Calculated properties

| Formula | Space group | System | Method | Result |
|---|---|---|---|---|
| Mg$_2$Pb$_3$SSe$_4$ | R3m | - | HSE06 | E$_f$ -0.78 eV atom⁻¹ |
| NiRh$_2$S$_4$ | Fd$\bar{3}$m | - | WC | electronic DOS in a window of about ±0.4 eV centered on the Fermi energy 0.583 states/eV per atom |
| TiCr5Ga2 | P-4m2 | +3% uniaxial strain along [100] | PET-OMat-S (machine-learned potential) | energy relative to the unstrained structure 8.241 meV per atom; tension-positive uniaxial stress 6.791 GPa |
| Al$_2$B$_2$Ni | P4/mbm | - | SevenNet-0 (machine-learned potential) | compression modulus 130 GPa |